First-principles data

| Compound | Case | Theory | Remark | Height of the mobile cation above the layer's middle [Å] |
|---|---|---|---|---|
| CuYP₂Se₆ monolayer isostructural with monolayer CuInP₂S₆ | relaxed from a polar start, dipole pointing up | r²SCAN+rVV10 | this method missed its lab check; another form is lower than the polar one | 1.182 |